First-principles data

Crystal & Symmetry & Theory & Computed energy band gap [eV] \\
\hline
ullmannite-type IrSbSe & #198 & G0W0 with spin-orbit coupling & 1.6 \\
Zr$_{7}$RuMo$_{8}$O$_{32}$ & #121 & r²SCAN+U & 2.0 \\
LiAcS$_{2}$ & #14 & HSE06 hybrid DFT & 3.1 \\
AgMg$_{2}$GaTe$_{4}$ & #121 & DD-RSH-CAM with spin-orbit coupling & 2.4 \\